DFT results

monoclinic (P21/c) HfO2 with Be on 3.12% of the cation sites and compensating vacancies on 1.56% of the O sites, stress-free, one quasi-random Hf31BeO63 cell; r2SCAN+rVV10 (remark: not checked against measurements); direction-averaged optical permittivity: 4.51
tetragonal (P42/nmc) ZrO2 with La on 6.25% of the cation sites and compensating vacancies on 1.56% of the O sites, with the dopants filling adjacent cation planes in turn, normal to the polar phase's b axis, stress-free, Zr30La2O63 cell; DFT (r2SCAN) (remark: not checked against measurements; the tetragonal cell is distorted, and is tetragonal only on average); direction-averaged optical permittivity: 5.02